Cd$_{3}$HgSeSTe$_{2}$ [P3m1] by PBE0 -> calculated bandgap 1.14 eV
AgCuCl$_{2}$ (silver copper chloride) [R3m] by DFT (PBEsol) -> wavenumber of the lowest-lying optical phonon at the Brillouin zone centre (negative if imaginary) 12.92 cm⁻¹
Hf$_{2}$Sn$_{3}$O$_{10}$ (hafnium tin oxide) [Cmmm] by DFT (PBE) -> mean atomic volume 12.7 A^3/atom
alpha-CsCl [Pm-3m], -0.75% biaxial strain in the (110) plane by PET-OMAD-S+D3(BJ) (machine-learned potential) -> energy difference ΔE with respect to the unstrained lattice 0.511 meV atom⁻¹, average in-plane stress (σ$_{xx}$ + σ$_{yy}$)/2 (tensile > 0) -0.354 GPa
Mg2GeO4 [P-3m1] by DFT-LDA -> conduction-band effective mass 0.36 m0
KLaGeO$_{4}$ [P4/nmm] by DFT (PBEsol) -> mean atomic volume 13.5 A^3/atom
Ca-Hg-In compound CaHgIn$_{10}$ [P6/mmm] by DFT (PBE) -> mass density 6.374 g/cc, average distance from each atom to its closest neighbor 3.220 Å, a 6.127 Å, lattice parameter c 11.13 Å, mean bond length between the Hg site and its 6 nearest neighbours 3.538 Å
h-boron nitride, [1-100]–[11-20] shear strain: +2.25% by rev-vdW-DF2 -> average distance from each atom to its closest neighbor 1.441 Å, smallest first-neighbour distance of nitrogen 1.441 Å, maximum first-shell bond length around nitrogen 1.458 Å